compound, space group, functional, shear modulus [GPa], elastic modulus (E) [GPa], lab value
Co2MnAs, I-4, r²SCAN, 56, 149, -
Bi3Ba5, P63/mcm, r2SCAN+rVV10, 16, 40, -
Ti4CN, P21/c, r²SCAN, 128, 318, -
MnTlCs2ICl5, P4/mmm, r2SCAN+rVV10, 11, 30, -
Ti6S, Cmcm, r²SCAN, 40, 109, -
NiTaB, Pnma, r²SCAN, 186, 461, -
NiBe, P213, r²SCAN, 64, 171, "NiBe (B2, Pm-3m): Young's modulus 186 GPa"
Ba2As, I4/mmm, r2SCAN+rVV10, 18, 45, -
BiMnLi3Te, R-3m, r2SCAN+rVV10, 21, 52, -
Bi2SnZn, I-42d, r2SCAN+rVV10, 19, 49, -
Ga2Cr2C, P63/mmc, r²SCAN, 96, 234, -
MnHf8B18, R-3m, r²SCAN, 237, 537, -
GeSe, P213, r²SCAN, 12, 29, -
PtNi2O4, Pbam, r2SCAN+U, 88, 227, -
K3HgN5O11, Pnma, r2SCAN+rVV10, 11, 29, -
Mn2CN, P-6m2, r²SCAN, 160, 372, -